Calculated properties

Task: estimate the PBE result for ZrNi2Ge2 (space group I4/mmm).
Answer: calculated band gap 0.00 eV

Task: estimate the DD-RSH-CAM with spin-orbit coupling result for KBrCl2 (space group Pa-3).
Answer: calculated band gap 5.63 eV

Q: What does HSE06 give for stannite Cu$_2$HgGeS$_4$ (space group I$\bar{4}$2m)?
A: The calculated band gap is 1.12 eV.
Experiment gives Cu2HgGeS4 (high-temperature orthorhombic, Pmn21) a band gap of 1.6 eV.

Task: estimate the HSE06 with spin-orbit coupling result for GaTeCl (space group Pnnm).
Answer: calculated band gap 2.85 eV

Q: What does HSE06 give for Ti$_2$O$_3$(OH)$_2$·2H$_2$O (space group C2/m)?
A: The calculated band gap is 4.43 eV.

Task: estimate the HSE06 result for KLi2Sb (space group Pmmn).
Answer: calculated band gap 1.54 eV

Task: estimate the r2SCAN result for YGe$_2$ (yttrium germanide) (space group Cmcm).
Answer: calculated band gap 0.00 eV
Measurements on YGe2 (Cc (tetragonal), I41/amd) find a band gap of 0 eV (a metal, no gap).

Task: estimate the HSE06 result for nickel diselenide (NiSe$_2$) (space group P$\bar{3}$m1).
Answer: calculated band gap 0.00 eV